First-principles data

According to DFT (r2SCAN), Cu3Au-type Pt3V has a maximum atomic magnetic moment μ_max of 1.69 Bohr magnetons, a J_s of 0.27 T and an abs(P(E_F)) of 62 %. In the lab, it shows a saturation moment per atom of 0.0253 μB (Cu3Au type, atomically ordered). In the lab, Pt3V (phase not stated) shows an ordered moment of 1 μB (for V, 1.7 K, atomically ordered).
At the r²SCAN+rVV10 level, MoSeCl3 (C2/c) shows a maximum atomic magnetic moment μ_max of 0.91 Bohr magnetons, a J_s of 0.00 T and an energy by which FM order is favored over the best competing order of -32 meV per magnetic atom.
At the DFT (r2SCAN) level, monoclinic Cu2IrO3 (C2/m) shows a maximum atomic magnetic moment μ_max of 0.74 Bohr magnetons, a J_s of 0.16 T, an abs(P(E_F)) of 87 % and an energy by which FM order is favored over the best competing order of 17 meV per magnetic atom.
At the DFT (r2SCAN) level, tetragonal CuMoO4 (I4_1/a) shows a maximum atomic magnetic moment μ_max of 0.65 Bohr magnetons, a J_s of 0.00 T and an energy by which FM order is favored over the best competing order of -12 meV per magnetic atom.